First-principles data

HSE06 ΔSCF on r2SCAN+rVV10 geometries run on amorphous Al₂O₃ with a surface fluorine density of 7.2 nm⁻², surface Al atom (bonded to 4 O and F, and to O of the adsorbate; 1.8 Å below the adsorbate-free surface's top heavy atom) beside intact adsorbed H2O2, coverage 0.90 per nm² (remark: its lab check passed, but had no case like this; one small patch, and a learned potential made the glass; the surface is metastable, as it has a lower form; its calibration, in a metal, may not carry over; a bond of the surface opens) finished: E_B(Al 2p3/2) (adsorbate-free surface E_vac = 0, calibrated to one experimental line) = 81.88 eV
r2SCAN+rVV10 run on amorphous Ta2O5 with 4.7 OH per nm², surface O atom (bonded to Ta; accepting an H bond from N; 0.4 Å below the adsorbate-free surface's top heavy atom) beside the adsorbed product of the step O-Zr(NMe2)3* + H2O → O-Zr(NMe2)2(OH)* + HNMe2 (earlier: Zr(NMe2)4 binds at O-H and loses NMe2 as HNMe2), coverage 0.79 per nm² (remark: one small patch, and a learned potential made the glass; the surface is metastable, as it has a lower form; one NMe2 had taken a further hydrogen beforehand, which the equation doesn't show; the product may have lower forms) finished: interatomic distance between bonded O and Ta atoms = 1.75 angstrom, accepted H-bond length (H···acceptor, N donor) = 2.00 angstrom